compound	space group	functional	calculated band gap [eV]
monoclinic Mg3Te2Se	#9	HSE06 with spin-orbit coupling	2.98